Calculated properties

Calculations on gold at the gallium position in monoclinic Ga2O3 (charge -1, spin 1/2, on the Ga site with 6 O at a mean 2.00 Å, about C1 symmetry, nucleus: Ga with 4 O at 1.80 to 1.86 Å, 3.38 Å from the atom with the most spin) with DD-PBE0 on HSE06 geometries yield a ⁶⁹Ga quadrupole coupling constant of 21.2 MHz and a spin-up minus spin-down electron count in the atom's Voronoi cell of 0.004 electrons.
Calculations on Hf replacing In near the interface of an amorphous HfO2 layer on amorphous In3GaZn2O8 (3.1 Å into the amorphous In3GaZn2O8 from interface 1, at a site bonded to 5 O, Fermi level at the VBM of amorphous In3GaZn2O8, against hcp Hf and tetragonal In) with HISS (remark: one site in one model; a hybrid's energy for a metal is a doubtful reference; not checked against measurements) yield a formation energy, charge state +1 of -8.25 eV.
Calculations on monoclinic (P21/c) HfO2 with Pr on 18.8% of the cation sites and compensating vacancies on 4.69% of the O sites (stress-free, one quasi-random Hf26Pr6O61 cell) with HSE06 (remark: not checked against measurements) yield an orientationally averaged ε∞ of 4.15.
With HSE06//r2SCAN+rVV10, we obtain for the removal of one surface atom as GeCl4(g) on Si0.5Ge0.5(100) p(2×2) buckled-dimer surface with 3.3 Cl atoms nm⁻² adsorbed on the initially clean surface (lateral cell area of 1.23 nm²) (remark: not checked against measurements; an upper bound; one random arrangement of the alloy) a removal energy at the easiest site found, with any ligands taken from the surface of 6.28 eV.
Calculations on Ni migration by the vacancy mechanism in TaN (P-62m) (on Ta's site, paired with a vacancy of Ta) with PBEsol on r2SCAN geometries (remark: not checked against measurements; may not be converged with the cell's size) yield a binding energy of the solute–vacancy pair (positive values mean binding) of 0.16 eV.
Calculations on aqueous [Pb(CH2N5)(OH)(H2O)3] (roughly square pyramidal, singlet, ligand bound by 1 ring N; ligand, in any protonation state: 5-aminotetrazolate) with ωB97M-V/SMD//B3LYP-D4 with no outer waters yield an IAO partial charge of Pb of 1.19 e, an intrinsic atomic orbital charge on the 5-aminotetrazolate ligand of -0.66 e, a mean IAO partial charge on the H₂O ligands of 0.04 e, a q_IAO(OH ligand) of -0.66 e and an intrinsic atomic orbital (IAO) charge of the most positive hydrogen of 0.417 e.
Calculations on HfS2, P-3m1 phase, with 11.1% of Hf replaced by Ta (1.7 × 10^21 cm^-3) (layered bulk, neutral dopants in a periodic supercell, undoped r2SCAN+rVV10 lattice parameters, without SOC) with HSE06 on r2SCAN+rVV10 geometries (remark: not checked against measurements; its carriers are neither clearly free nor bound) yield a change in VBM energy due to doping, with the host atom cores as reference of -0.028 eV, a Bloch spectral weight of the VB edge of 100 % and a Ta contribution to the valence band maximum of 0.2 %.
Calculations on CH3 adsorbed on Al-terminated θ-CuAl2(001) precovered with 3.8 (Cp) per nm² (1.83 nm² cell) with rev-vdW-DF2 (remark: this method missed its lab check on clean surfaces; the surface itself rearranges; the search may have missed a lower arrangement of the layer; the clean surface's cell may differ in width) yield a coverage-induced change in adsorption energy from the clean surface (positive if weaker) of 0.56 eV.
Calculations on a tantalum–zirconium defect pair (Ta_Hf–Zr_Hf) in o-HfO2 (Pca21) (charge -1, spin 1, about C1 symmetry, nucleus: O with 2 Hf at 2.08 to 2.09 Å and 1 Ta at 2.12 Å, 2.12 Å from the atom with the most spin) with DD-PBE0 on HSE06 geometries (remark: the electron may be partly the host's own) yield a ¹⁷O A_iso of 3.52 MHz, an anisotropic part b of the ¹⁷O hyperfine interaction (A∥ = a_iso + 2b) of 1.19 MHz, a nuclear quadrupole coupling constant of ¹⁷O of 2.06 MHz and a spin-up minus spin-down electron count in the atom's Voronoi cell of 0.067 electrons.
Calculations on C on Al's site next to La on Al's site in α-Al2O3 (R-3c) (charge +1, atom: C with 3 O at 1.29 to 1.30 Å and 1 La at 3.26 Å, part of the defect) with HSE06 ΔSCF on r2SCAN geometries (remark: such values missed their lab check) yield a C 1s BE shift referenced to the carbon-on-aluminum defect with charge +1 of -0.06 eV.
With PBEsol on r2SCAN+rVV10 geometries, we obtain for a (001) SrTiO3/SrHfO3 perovskite SL (3:1 layering, zero stress, Pc, pc axes labelled a ≤ b) (remark: not checked against measurements; its symmetry isn't settled) a mean Z*aa(Hf) of 5.80 e, an average Born effective charge of Hf along the b axis of 5.80 e, an average c-axis Born charge of hafnium of 6.96 e, a mean Z*aa(O) of -2.98 e, an average Born effective charge of O along the b axis of -2.98 e and an average c-axis Born charge of oxygen of -3.09 e.
Calculations on the homogeneous gas-phase protolytic reaction between Ta(CH3)3Cl2 and PH3 producing Ta(CH3)3(PH2)Cl and HCl with PBE0-D3(BJ)//ωB97X-D3(BJ) (remark: the same calculation in ωB97M-V missed its lab check on activation energies; the saddle lies below the separated products) yield a Δ‡H at 298 K (singlet PES, referenced to separated reactants) of 121.6 kJ/mol.